DFT results

Q: What does r²SCAN give for trigonal La<sub>2</sub>EuO<sub>2</sub>F<sub>4</sub> in P-3m1, #164?
A: The formation energy is -4.1 eV per atom.

Task: estimate the r²SCANh result for MnH₂ in Fm3̄m.
Answer: average volume per atom 7 Å³/atom